First-principles data

compound, space group, system, theory, remark, result
"slab model of the orthorhombic Pca21 HfO2 (011) surface (free-standing, 12 cation layers)", -, "polar axis c, with 1 × (OH⁻ added on the positive face and H⁺ added on the negative face) per 37 Å² cell", r²SCAN+rVV10, not checked against measurements, "effective coordination number (ECN) in cation layer 1, counting from the positively polarised face 5.6; effective coordination number (ECN) in cation layer 2, counting from the positively polarised face 6.5; effective coordination number (ECN) in cation layer 3, counting from the positively polarised face 6.8; effective coordination number (ECN) in cation layer 4, counting from the positively polarised face 6.7; effective coordination number (ECN) in cation layer 5, counting from the positively polarised face 6.8; effective coordination number (ECN) in cation layer 6, counting from the positively polarised face 6.8"
H absorbed interstitially just under the (0001) surface of Ru, -, "the most weakly bound atom of an adsorbed layer of 10.5 H atoms/nm² (6 per cell), with the others left on the surface, most stable site 2.15 to 4.3 Å deep", rev-vdW-DF2, -, Δr_max of the host atoms (due to all H in the cell) 0.07 Å; energy needed to deform the host lattice to accommodate all H atoms in the cell 0.20 eV
α-cristobalite SiO2(101) slab bearing 4.9 single silanols (≡Si-OH) per square nanometer of surface, -, "band of the skeletal bend at N bonded to two C and Si (mixed with the skeletal bend at Si bonded to two C, N and O; one mode per cell) at the reacting site after the step O-H* + SiMe2(NMe2)2 → O-SiMe2(NMe2)* + HNMe2, 1.6 nm² cell", DFT-PBEsol, "not checked against measurements; the product may have lower forms; less sure, as it couples to atoms that were held", IIR per cell (E ⊥ surface) 63 km/mol
the aqueous cleavage of the Si-O bond of Si(OH)3-OSiH3 (a cluster model of SiO2) by HO2⁻ (keeping its O-O bond), -, "3 further explicit waters, etchant at 1 mol/L, associative path", ωB97M-V/C-PCM//B3LYP-D4, this method missed its lab check, activation free energy at 25 °C (largest rise from the reactants or any earlier minimum) 60.1 kJ/mol; decadic logarithm of the Eyring–Polanyi rate per bond in s⁻¹ at 25 °C with etchant at 1 mol dm⁻³ 2.3
TiO2 in the anatase structure with Ti-site substitution of 1 Te per 8 f.u., -, stress-free, r²SCAN+rVV10, this method missed its lab check; these methods wrongly put other TiO2 phases below rutile, E − E_rutile 38.4 meV per formula unit
"amorphous mixed oxide of indium, gallium and zinc in the atomic proportions 3:1:2", -, "O atom (bonded to 1 In and 2 Zn; to 2 In and 2 Zn without the defect; 2.76 Å from the defect) at interstitial H (charge -1; as a hydroxyl; nearest metals In at 2.7 Å, In at 2.8 Å, In at 2.8 Å, Ga at 2.9 Å and Zn at 3.3 Å)", HSE06 on r²SCAN geometries, "such values missed their lab check; a learned potential made the glass; it may ionize in a larger cell; metals trap two of the electrons, and in HSE06 such forms are almost never as stable as charge +1", ¹⁷O NMR quadrupolar coupling parameter C_Q 2.91 MHz
anatase TiO2 with 1 Ga for Ti and 1 Sb for Ti in 8 formula units, -, "lowest arrangement found, stress-free, space group P-42m", r²SCAN+rVV10, not checked against measurements, fractional contribution of oxygen to the valence band edge 0.97; Ti contribution to the conduction band minimum 0.98
"amorphous Si3N4 film surface with NH2 and NH site densities of 4.3 and 4.3 nm⁻², respectively", -, "reaction HCOOH → O2CH* + H* (by O-H scission, opening one of the surface's Si-N bonds), 1.16 nm² cell, gas at 10 Pa", transition-state theory on optB88-vdW//r²SCAN+rVV10, "r2SCAN+rVV10 missed its lab check on sticking probabilities; its edge-sharing tetrahedra may be unusually reactive; one patch of a glass that a learned potential made; the product can fall back, so it assumes a further step that takes 1 s; the saddle may be that of another motion; the slab has a lower form; with estimated vibrations", "log10 of the net turnover frequency in s⁻¹ at 150 °C, neglecting competing reactions -2.4; log10 of the net turnover frequency in s⁻¹ at 250 °C, neglecting competing reactions -4.5; log10 of the net turnover frequency in s⁻¹ at 350 °C, neglecting competing reactions -5.8; log10 of the net turnover frequency in s⁻¹ at 450 °C, neglecting competing reactions -6.9"
NiSi2, -, "(112) surface, fluorite structure, unreconstructed, terrace ending in a whole Si-Ni-Si layer, vicinal to (111), lowest-energy edge termination in PBEsol at midway chemical potentials, whose least coordinated atom is Si with 5 neighbours, stoichiometric", RPBE on rescaled PBEsol geometries, not checked against measurements, workfunction 4.69 eV
InGaZnO4 with an amorphous structure, -, "In atom (bonded to 5 O; 4.00 Å from the defect) at an O vacancy holding two H (charge 0; as two H on metals; the missing O was bonded to 1 In and 2 Ga; nearest metals Ga at 2.0 Å, Ga at 2.0 Å, In at 2.4 Å, Zn at 2.9 Å and Zn at 3.0 Å)", LAK on r²SCAN geometries, "such values missed their lab check, which had only other elements; a learned potential made the glass; the sign means little, as η is near 1", ¹¹⁵In NQCC (C_Q) -179 MHz
Al_Ir at the asymmetric Σ75 (3 -4 0)/(2 -11 10) GB (θ = 52.2°) in CsCl-structured IrAl, -, "lowest arrangement found, 5.95 antisite atoms per nm²", RPBE, not checked against measurements; a lower structure may exist, "total segregation energy divided by the number of antisite atoms (from substitutional sites in bulk IrAl, negative if bound) -1.78 eV"
Si substituting for Al at the Σ11 (113)[1-10] symmetric tilt grain boundary in L12 Al3Sc, -, 0.9 solute atoms per nm², DFT-PBEsol, not checked against measurements, segregation energy from the same sort of site in bulk Al3Sc (negative if bound) at the most stable site -0.28 eV
the gas-phase dissociative ionization e⁻ + SbH2Me → SbHMe⁺ + H + 2 e⁻, -, -, B2GP-PLYP-D3(BJ)//ωB97X-D3(BJ), not checked against measurements, thermochemical threshold at 0 K 10.70 eV
the gas-phase dissociative ionization e⁻ + AlCpMe2 → AlMe2⁺ + Cp + 2 e⁻, -, -, ωB97M-V//ωB97X-D3(BJ), not checked against measurements, thermochemical threshold at 0 K 9.51 eV
amorphous Al2O3 with a surface F density of 7.2 nm⁻², -, "reaction F* + RuO4 → RuO4F* (bound by one of its O in the place of that F), 1.11 nm² cell", HSE06-D3(BJ)//r²SCAN+rVV10, not checked against measurements; one patch of a glass that a learned potential made; the slab has a lower form, "ΔE, separated reactants → adsorbed products -0.10 eV"
"model native oxide of Cu: Cu2O(100), bridging OH coverage 5.6 per nm²", -, "reaction Ru(EtCp)2 → C14H17Ru* + H* (by C-H scission; Ru(EtCp)2 = bis(ethylcyclopentadienyl)ruthenium) at a full inhibitor layer of butylphosphonic acid (bound by BuPO3H2 + OH* → PC4H10O3* + H2O; 5.6 per nm²), less one molecule per cell,, 1.43 nm² cell", r²SCAN+rVV10, "not checked against measurements; a surface atom is drawn up, over an unknown barrier; from a constrained structure, not a true saddle; the reference layer relaxed to a lower form", "transition-state level, with the zero of energy at the separated reactants 2.76 eV; activation barrier from the adsorbed state 3.49 eV; inhibitor-induced shift in transition-state energy (inhibited minus uninhibited surface, each at its best site) 2.25 eV"
a single W adatom on W(110) under 1.5% of biaxial tension, -, -, r²SCAN+rVV10, -, "nearest-neighbor W distance at the lowest-energy site 2.45 Å; adatom height at the lowest-energy site, relative to the outermost atom of the clean surface 1.80 Å; q_Bader at the most stable adsorption site -0.23 e; size of the adatom's Hirshfeld spin moment at its lowest-energy binding site 0.00 μB"
hexagonal Laves phase Be2W, -, r2SCAN structure, LAK, -, G/A (ballistic) across (0001) 0.461 ×10¹⁵ S/m²; G/A (ballistic) across (10-10) 0.331 ×10¹⁵ S/m²; G/A (ballistic) across (11-20) 0.336 ×10¹⁵ S/m²; G/A (ballistic) across (10-11) 0.363 ×10¹⁵ S/m²
aqueous-phase hydrolysis of the B-O linkage by water in the B(OH)2-OB(OH)2 cluster representing B2O3, -, "3 further explicit waters, in pure water, associative path", DLPNO-CCSD(T)/CBS//B3LYP-D4 plus ωB97M-V/SMD solvation, this method missed its lab check, activation free energy at 25 °C (largest rise from the reactants or any earlier minimum) 54.6 kJ/mol; log10(k_Eyring/s⁻¹) per bond at 25 °C in pure water 3.2
"amorphous mixed oxide of indium, gallium and zinc in the atomic proportions 1:1:2", -, "Ga atom (bonded to 4 O; 3.53 Å from the defect) at an O vacancy holding two H (charge 0; as two H on metals; the missing O was bonded to 1 In, 1 Ga and 2 Zn; nearest metals In at 1.9 Å, Zn at 2.4 Å, Zn at 2.4 Å, Ga at 2.7 Å and Zn at 3.4 Å)", DFT (r2SCAN), not checked against measurements; a learned potential made the glass; includes a lasting rearrangement of the glass; with the core hole its sign may differ, "ΔEB(Ga 1s, initial state) with respect to the pristine-film Ga average 0.62 eV; initial-state Ga 1s core-level binding energy shift relative to the same atom in the defect-free structure 0.04 eV"
4H-SiC, -, "boron on the silicon site (BSi), 4H polytype, charge 0, spin 1/2, on the hexagonal site of Si, about Cs symmetry, nucleus: C with 4 Si at 1.89 Å, 2.96 Å from the atom with the most spin, mean of 2 alike", hybrid DFT (HSE06), -, smallest-magnitude principal value of the ¹³C hyperfine tensor 7.11 MHz; principal ¹³C hyperfine coupling constant of intermediate magnitude 7.36 MHz; largest-magnitude principal value of the ¹³C hyperfine tensor 23.5 MHz; core-polarization contribution to the ¹³C isotropic hyperfine coupling constant -5.82 MHz
hexagonal Zn2Ta, P6_3/mmc, r2SCAN structure, PBEsol + Boltzmann transport with a constant mean free path, the same calculation in r2SCAN missed its lab check; the mean Hall coefficient's sign depends on the scattering that is assumed, "weak-field ordinary Hall coefficient at 295 K with the magnetic field along the a axis 8.64 ×10⁻¹⁰ m³/C; ordinary Hall coefficient R0 in the low-field limit (T = 295 K, H ∥ c, negative for electrons) -2.96 ×10⁻¹⁰ m³/C; direction-averaged initial slope dρ_H/dB of the ordinary Hall resistivity at 295 K (negative if electron-like) 4.77 ×10⁻¹⁰ m³/C"
"SiMe3(OMe) adsorbed on Mo(110), with half a layer of O in threefold hollows (2×1)", -, "coverage 0.89 per nm², intact", rev-vdW-DF2, "not checked against measurements; at best metastable, as a reacted form is lower in r2SCAN+rVV10", adsorption energy (negative if bound) -0.77 eV
"amorphous mixed oxide of indium, gallium and zinc in the atomic proportions 1:3:6", -, "O atom (bonded to 1 Ga and 2 Zn at 1.81 to 1.96 Å), defect-free, quenched sample 4", DFT (r2SCAN), such values missed their lab check; a learned potential made the glass, ¹⁷O NMR quadrupolar coupling parameter C_Q 4.78 MHz; quadrupole asymmetry parameter η 0.62
wurtzite GaN doped with 16.7% Lu on the cation sites, -, "(0001) film at -2% biaxial strain, one quasi-random Ga40Lu8N48 cell, single domain", r²SCAN+rVV10, not checked against measurements, elastic stiffness coefficient c11 (Voigt notation) 325 GPa; elastic stiffness coefficient c12 (Voigt notation) 157 GPa; elastic stiffness coefficient c13 (Voigt notation) 124 GPa; elastic stiffness coefficient c33 (Voigt notation) 337 GPa; elastic stiffness coefficient c44 (Voigt notation) 72 GPa
isolated Ti atom on substrate-free 1H-WSe2 single layer with a same-side Se vacancy pair on nearest-neighbour sites of the upper face, -, -, RPBE on r²SCAN+rVV10 geometries, the same calculation in r2SCAN+rVV10 missed its lab check, "binding strength at the deepest site, measured from the isolated atom (positive if bound) 4.74 eV; lowest-energy-site energy with respect to an adatom on the pristine monolayer -3.56 eV"
"O-deficient, Ca-doped monoclinic HfO2 (P21/c), 3.12% of cation sites holding Ca and 1.56% of O sites empty for charge neutrality", -, "clamped to the polar phase's (111) plane at +2% biaxial strain, in its own lowest orientation, one quasi-random Hf31CaO63 cell", r²SCAN+rVV10, not checked against measurements, "orientationally averaged static dielectric constant, clamped cell 18.1; clamped out-of-plane static dielectric constant, long axis tilted ~55° and 2-fold axis ~55° from the film normal, the normal lying within the obtuse angle 19.2; average high-frequency dielectric constant ε∞ 4.65; lowest principal static κ at fixed strain 15.4; intermediate principal low-frequency dielectric constant at constant strain, ionic plus electronic 19.2; maximum principal static dielectric constant, strain-clamped 19.7"
NH3 adsorbed on a bare RuAl(110) slab, -, "coverage 1.00 per nm², intact", rev-vdW-DF2, the same calculation in r2SCAN+rVV10 missed its lab check, adsorption energy (negative if bound) -1.07 eV
"substrate-free TiO2 film (tetragonal rutile, P42/mnm) with (001) orientation and 7 layers of cations", -, bare, r²SCAN+rVV10, not checked against measurements, in-plane polar displacement of cations relative to anions at the film centre (magnitude) 0.113 Å; magnitude of the out-of-plane cation–anion polar displacement at the film center 0.000 Å
"H-transfer step from adsorbed (CH3)3CNH2 to the Ir(111) surface, (CH3)3CNH2* → CH3C(CH2)(CH3)NH2* + H*", -, -, rev-vdW-DF2, not checked against measurements, reaction energy for separately adsorbed reactants and products -0.23 eV
amorphous W50Si20N30 with one W atom replaced by Rh, -, mean over sites, RPBE on r²SCAN geometries, not checked against measurements; a learned potential made the glass; sites were chosen for an easy hop of the host's atom, "solute–vacancy binding energy for an adjacent W vacancy (positive = attraction) 0.27 eV; Ea(vacancy hop) − Ea(W self-hop), from barrier difference minus vacancy binding -0.91 eV"
"oxygen-deficient ferroelectric o-phase ZrO2 (Pca2_1), uncompensated, O-site vacancy fraction 3.12%", -, "(111) film at -2% biaxial strain, Zr32O62 cell", r²SCAN+rVV10, not checked against measurements, a lattice parameter 5.218 Å; unit-cell parameter b 5.025 Å; lattice constant c 5.027 Å